| Crystal | System | Functional | Remark | Result |
|---|---|---|---|---|
| clean tungsten (110) surface | reaction Mo(NMe2)4 → Mo(NMe2)3* + NMe2* (Mo(NMe2)4 = tetrakis(dimethylamido)molybdenum) at a full inhibitor layer of butanethiol (bound by BuSH → C4H9* + S* + ½ H2; 2.7 per nm²), less one molecule per cell,, 1.48 nm² periodic slab, gas held at 10 Pa | transition-state theory on r²SCAN+rVV10 | not checked against measurements; from a constrained structure, not a true saddle; the inhibitors move aside, over an unknown barrier; the top may be a constrained point on the way into the layer; with estimated vibrations | log₁₀ of the Arrhenius prefactor for the surface reaction starting from the adsorbed state, in s⁻¹, at 250 °C 9.0; log10 of the surface reaction rate constant relative to the adsorbed state, k in s⁻¹, T = 250 °C 0.1 |
| clean ruthenium (0001) surface | reaction [C2H3N3]* + Ru(tmm)(CO)3 → [C2H3N3]Ru(tmm)(CO)2* + CO (Ru(tmm)(CO)3 = tricarbonyl(trimethylenemethane)ruthenium) at a full inhibitor layer of 1,2,4-triazole (bound by triazole → C2H3N3*; 3.8 per nm²), 1.57 nm² periodic slab, gas held at 10 Pa | transition-state theory on r²SCAN+rVV10 | not checked against measurements; from a constrained structure, not a true saddle; with estimated vibrations | log₁₀ of the Arrhenius prefactor for the surface reaction starting from the adsorbed state, in s⁻¹, at 250 °C 12.5; log10 of the surface reaction rate constant relative to the adsorbed state, k in s⁻¹, T = 250 °C -2.3 |
| methylated a-SiO2 representing SiOCH, with surface densities of 2.8 nm⁻² for Si-CH3 and 1.4 nm⁻² for OH | reaction O-[C3H9Si]* + Ru(EtCp)2 → O-Ru(EtCp)* + [C3H9Si]EtCp (Ru(EtCp)2 = bis(ethylcyclopentadienyl)ruthenium) at a full inhibitor layer of hexamethyldisilazane (bound by SiMe3(NHSiMe3) + H* → SiC3H9* + SiC3H11N; 0.7 per nm²), 1.45 nm² periodic slab, gas held at 10 Pa | transition-state theory on r²SCAN+rVV10 | not checked against measurements; from a constrained structure, not a true saddle; one patch of a glass that a learned potential made; the slab may have a lower form; with estimated vibrations | log₁₀ of the Arrhenius prefactor for the surface reaction starting from the adsorbed state, in s⁻¹, at 250 °C 13.2; log10 of the surface reaction rate constant relative to the adsorbed state, k in s⁻¹, T = 250 °C -27.9 |
| TiN (100), bare | reaction [C6H4N3]* + MoCl5 → Cl* + [C6H4N3]MoCl4* at a full inhibitor layer of benzotriazole (bound by benzotriazole → C6H4N3* + ½ H2; 5.0 per nm²), 1.78 nm² periodic slab, gas held at 10 Pa | transition-state theory on r²SCAN+rVV10 | not checked against measurements; a structure isn't fully relaxed; from a constrained structure, not a true saddle; its electronic state is in doubt; the adsorbed precursor is ionized, so this holds only at about one per cell; with estimated vibrations | log₁₀ of the Arrhenius prefactor for the surface reaction starting from the adsorbed state, in s⁻¹, at 400 °C 10.8; log10 of the surface reaction rate constant relative to the adsorbed state, k in s⁻¹, T = 400 °C -35.3 |
| clean copper (111) surface | reaction [C5H9O2]* + Ru(tmm)(CO)3 → [C5H9O2]Ru(tmm)(CO)2* + CO (Ru(tmm)(CO)3 = tricarbonyl(trimethylenemethane)ruthenium) at a full inhibitor layer of pivalic acid (bound by tBuCOOH → C5H9O2* + ½ H2; 3.4 per nm²), 1.48 nm² periodic slab, gas held at 10 Pa | transition-state theory on r²SCAN+rVV10 | not checked against measurements; a higher saddle may lie on the way; an unconfirmed saddle; with estimated vibrations | log₁₀ of the Arrhenius prefactor for the surface reaction starting from the adsorbed state, in s⁻¹, at 250 °C 13.0; log10 of the surface reaction rate constant relative to the adsorbed state, k in s⁻¹, T = 250 °C -12.7 |
| clean platinum (111) surface | reaction Hf(NMe2)4 → Hf(NMe2)3* + NMe2* (Hf(NMe2)4 = tetrakis(dimethylamido)hafnium) at a full inhibitor layer of butanethiol (bound by BuSH → C4H9S* + ½ H2; 5.4 per nm²), less one molecule per cell,, 1.67 nm² periodic slab, gas held at 10 Pa | transition-state theory on r²SCAN+rVV10 | not checked against measurements; a surface atom is drawn up, over an unknown barrier; an unconfirmed saddle; the inhibitors move aside, over an unknown barrier; with estimated vibrations | log₁₀ of the Arrhenius prefactor for the surface reaction starting from the adsorbed state, in s⁻¹, at 250 °C 7.9; log10 of the surface reaction rate constant relative to the adsorbed state, k in s⁻¹, T = 250 °C -16.6 |
| amorphous Al2O3 with 7.2 OH per nm² | reaction Hf(OiPr)4 → Hf(OiPr)3* + OiPr* (Hf(OiPr)4 = tetraisopropoxohafnium), 2.22 nm² cell, gas at 10 Pa | transition-state theory on r²SCAN+rVV10 | this method missed its lab check on sticking probabilities; a higher saddle may lie on the way; an unconfirmed saddle; includes a surface proton's move; one patch of a glass that a learned potential made; other bonds change too; the saddle may be that of another motion; the slab has a lower form; with estimated vibrations | log₁₀ of the Arrhenius prefactor for the surface reaction starting from the adsorbed state, in s⁻¹, at 250 °C 13.1; log10 of the surface reaction rate constant relative to the adsorbed state, k in s⁻¹, T = 250 °C 11.7 |
| clean molybdenum (110) surface | reaction EtOH → C2H5O* + H* (by C-H scission; EtOH = ethanol), 1.12 nm² periodic slab, gas held at 10 Pa | transition-state theory on r²SCAN+rVV10 | this method missed its lab check on sticking probabilities; with estimated vibrations | log₁₀ of the Arrhenius prefactor for the surface reaction starting from the adsorbed state, in s⁻¹, at 250 °C 13.0; log10 of the surface reaction rate constant relative to the adsorbed state, k in s⁻¹, T = 250 °C 7.8 |
| OH-terminated amorphous HfO2 (6.7 OH nm⁻²) | reaction O-H* + HfCp2Me2 → O-Hf(C5H5)Me2* + CpH (HfCp2Me2 = bis(cyclopentadienyl)dimethylhafnium) at a full inhibitor layer of aniline (bound by aniline + OH* → C6H6N* + H2O; 4.2 per nm²), 1.19 nm² periodic slab, gas held at 10 Pa | transition-state theory on r²SCAN+rVV10 | not checked against measurements; from a constrained structure, not a true saddle; one patch of a glass that a learned potential made; with estimated vibrations | log₁₀ of the Arrhenius prefactor for the surface reaction starting from the adsorbed state, in s⁻¹, at 250 °C 11.3; log10 of the surface reaction rate constant relative to the adsorbed state, k in s⁻¹, T = 250 °C -46.7 |
| AlN(0001), with NH2 on three in four of the top Al atoms and NH3 on the rest | reaction N-H* + Hf(MeCp)2Me(OMe) → N-Hf(MeCp)2Me* + MeOH (with that N pulled off the surface, so that the unit has no bond to the surface; Hf(MeCp)2Me(OMe) = methoxo(methyl)bis(methylcyclopentadienyl)hafnium), 1.00 nm² cell, gas at 10 Pa | transition-state theory on r²SCAN+rVV10 | this method missed its lab check on sticking probabilities; a higher saddle may lie on the way; the polar slab has an unscreened field; with estimated vibrations | log₁₀ of the Arrhenius prefactor for the surface reaction starting from the adsorbed state, in s⁻¹, at 250 °C 12.5; log10 of the surface reaction rate constant relative to the adsorbed state, k in s⁻¹, T = 250 °C -10.7 |
| amorphous MoO3 surface bearing 4.1 OH groups per square nanometer, a model of the native oxide on Mo metal | reaction O-[C3H9Si]* + Hf(NMe2)4 → O-Hf(NMe2)3* + [C3H9Si]NMe2 (Hf(NMe2)4 = tetrakis(dimethylamido)hafnium) at a full inhibitor layer of (dimethylamino)trimethylsilane (bound by SiMe3(NMe2) + H* → SiC3H9* + C2H7N; 2.7 per nm²), less one molecule per cell,, 1.46 nm² periodic slab, gas held at 10 Pa | transition-state theory on r²SCAN+rVV10 | not checked against measurements; from a constrained structure, not a true saddle; its electronic state is in doubt; may be too low, as electrons probably enter the slab's coarsely sampled conduction band; one patch of a glass that a learned potential made; with estimated vibrations | log₁₀ of the Arrhenius prefactor for the surface reaction starting from the adsorbed state, in s⁻¹, at 250 °C 12.6; log10 of the surface reaction rate constant relative to the adsorbed state, k in s⁻¹, T = 250 °C -17.0 |
| a-Si3N4 with 4.3 NH2/nm² and 4.3 NH/nm² | reaction [C5H7O2]* + Ru(EtCp)2 → EtCp* + [C5H7O2]Ru(EtCp) (Ru(EtCp)2 = bis(ethylcyclopentadienyl)ruthenium) at a full inhibitor layer of acetylacetone (enol) (bound by Hacac + NH2* → C5H7O2* + NH3; 3.4 per nm²), 1.16 nm² periodic slab, gas held at 10 Pa | transition-state theory on r²SCAN+rVV10 | not checked against measurements; from a constrained structure, not a true saddle; its edge-sharing tetrahedra may be unusually reactive; one patch of a glass that a learned potential made; the slab has a lower form; with estimated vibrations | log₁₀ of the Arrhenius prefactor for the surface reaction starting from the adsorbed state, in s⁻¹, at 250 °C 12.9; log10 of the surface reaction rate constant relative to the adsorbed state, k in s⁻¹, T = 250 °C -60.9 |
| NH2/OH/NH-terminated amorphous Si2N2O (1.7, 3.4 and 3.4 groups/nm², respectively) | reaction O-H* + Ge2H6 → O-GeH3* + GeH4, 1.18 nm² periodic slab, gas held at 10 Pa | transition-state theory on r²SCAN+rVV10 | this method missed its lab check on sticking probabilities; a lower path may exist; its edge-sharing tetrahedra may be unusually reactive; one patch of a glass that a learned potential made; the saddle may be that of another motion; the slab has a lower form; with estimated vibrations | log₁₀ of the Arrhenius prefactor for the surface reaction starting from the adsorbed state, in s⁻¹, at 250 °C 11.6; log10 of the surface reaction rate constant relative to the adsorbed state, k in s⁻¹, T = 250 °C -5.0 |